First-principles data

a Ga dangling bond (backed by two As and one O) with Ge in place of the Ga near the interface of Al2O3 on cation-terminated In0.5Ga0.5As(001), 0.3 Å into the In0.5Ga0.5As from interface 2, the lower cation-terminated (001) face of In0.5Ga0.5As against Al2O3 by hybrid DFT (HSE06) (remark: one site in one model; shallow levels aren't counted; the defect moves or rebonds away from this site) => stable defect charge at EF − EV = 0, with EV that of In0.5Ga0.5As 2 e, stable charge state at the CBM of In0.5Ga0.5As 0.00 e